crystal & space group & system & functional & remark & average distance from the Co site to its 4 nearest neighbors [Å] \\
\hline
Li4CuCoO4 & P2/m & - & PBE & - & 1.897 \\
HgCo$_2$O$_3$ & Cm, No. 8 & - & PBE & - & 1.919 \\
SrYCo4C4 & F222 & on the lattice of SrYIr4C4 & PBEsol & - & 2.054 \\
Co$_2$CdZnO$_4$ & Cm, No. 8 & - & PBE & not the ground state & 2.003 \\
CdCo3O4 & Pm & - & PBEsol & not the ground state & 1.931 \\